Simulation summary

[GFN1-xTB (tight binding)] Ti2CN (Pmmm), P4/mmm ordering: E − E(Pmmm ordering) = -3.969 meV atom⁻¹